{"formula": "the transition state in the aqueous cleavage of the Sn-O bond of SnF3-OSn(OH)3 (a cluster model of SnO2) by acid hydrolysis with H3O⁺", "case": "3 further explicit waters, etchant at 1 mol/L, hydrolysis; at this point: Sn-O breaks and H transfer", "xc": "ωB97M-V/SMD//B3LYP-D4", "Sn-O Wiberg bond order (bond to the leaving group)": 0.03, "intrinsic atomic orbital charge on the central Sn [e]": 2.12, "intrinsic atomic orbital charge on the leaving O [e]": -0.91}
{"formula": "2nd intermediate in Sn-O cleavage with HF2⁻(aq) as the etching species and the Sn(OH)3-OSn(OH)3 cluster standing in for SnO2", "case": "3 further explicit waters, etchant at 1 mol/L, a path on which the metal first binds the new group; at this point: with the bond whole and a new group other than water on the metal", "xc": "ωB97M-V/SMD//B3LYP-D4", "Sn-O Wiberg bond order (bond to the leaving group)": 0.37}